Computed values

Within harmonic transition-state theory on r2SCAN+rVV10//rev-vdW-DF2, CH3Cl(a) → CH3(a) + Cl(a) on the Mo(111) facet (remark: the same calculation in rev-vdW-DF2 missed its lab check on barriers) is found to have a log10 of the forward rate coefficient in s⁻¹ at 200 °C of 10.3, a log10 of the forward rate coefficient in s⁻¹ at 300 °C of 10.6, a log10 of the forward rate coefficient in s⁻¹ at 400 °C of 10.8, a log10 of the backward rate constant in site⁻¹ s⁻¹ at 300 °C and unit coverages of -12.6 and a log10 of the reactive sticking probability at 300 °C of 0.0.